Computed values

1. MgHf2O5 in Cmcm, #63, (001)-oriented surface, 15.7 Å film: GGA-PBEsol (remark: doubtful: it includes the strain energy of another functional's geometry) surface energy 1.83 J/m²
2. L12 Ni3Pd in Pm-3m, #221, (111)-oriented surface, 8.4 Å film: GGA-PBE surface energy 1.70 J/m²
3. face-centered cubic Li, (001)-oriented surface, 10.8 Å film: DFT-LDA (remark: doubtful: it includes the strain energy of another functional's geometry) surface energy 0.58 J/m²
4. Heusler MnNi2Sb, (110)-oriented surface, 8.4 Å film: GGA-PBEsol surface energy 1.17 J/m²